DFT results

Compound; Space group; Case; Theory; Remark; Result
baddeleyite-type HfO2; -; substitutional Os impurity at the Hf site (OsHf), total magnetic moment 2 μB for q = +2 and 3 μB for q = +1; r²SCAN; "a lower electronic state was found; the carrier changes its orbital on the way; the host also self-traps holes; from an extrapolated curve; such barriers missed their lab check, and real ones can be far lower"; Eb,p (classical, CC diagram, q = +1 before capture) 0.04 eV
β-Si3N4; P6_3/m; substitutional Cd impurity at the Si site (CdSi), total magnetic moment 1 μB for q = +1 and 2 μB for q = 0; HSE; "the spin is unsure; a lower electronic state was found; one vibration describes it poorly; such barriers missed their lab check, and real ones can be far lower"; "height of the crossing point above the initial-state minimum in the configuration coordinate diagram, electron capture at q = +1 1.35 eV; Eb,p (classical, CC diagram, q = 0 before capture) 0.21 eV"